BF3/chlorinated rutile-TiO2(110) (Cl_t 2.6 nm⁻², Cl_br 2.6 nm⁻²) (coverage 0.87 per nm², intact) was studied in r2SCAN+rVV10, where its shortest bond from adsorbate F to surface Ti equals 2.08 angstrom, its shortest bond from adsorbate B to surface O equals 1.52 angstrom and its largest change in d(B–F) from the free to the adsorbed molecule equals 0.140 angstrom.